Calculated properties

According to a mean-field microkinetic model on optB88-vdW//rev-vdW-DF2 (worse than guessing on published processes), CoSi2-on-CoSi2(111) thermal ALD (Si-terminated starting surface, CoCl2 pulse then Si2H6 pulse) (doses: 10 Pa for 2 s then 100 Pa for 10 s, with 5 s purges) (remark: this model missed its lab check; growth from the precursor alone may be false; some by-products' volatility is assumed; saturation is unsure, as dense layers rebuild the surface; self-limited growth; the amount may depend on the film's assumed reach) has a net Co loading per cycle at T = 200 °C of 21 atoms/nm² and a net Si loading per cycle at T = 200 °C of 41 atoms/nm².